Computed values

La5P4Sb [C2/m], +1% biaxial strain in the (001) plane by MS1 => DOS near EF (about ±0.2 eV) 0.097 states/eV per atom
MgPtGa [I4mm] by LDA => DOS near EF (about ±0.2 eV) 0.273 states/eV per atom, Fermi-surface average of vF 8.462 10⁵ m/s
Ta4Ru3 [P6/mmm] by v2-sregTM => DOS near EF (about ±0.2 eV) 1.440 states/eV per atom
Co2PtPd [P4/mmm], +1% uniaxial strain along [001] by AM05 => DOS near EF (about ±0.2 eV) 1.189 states/eV per atom, spin polarization P close to the Fermi level -71.31 %, largest on-site spin moment 1.891 Bohr magnetons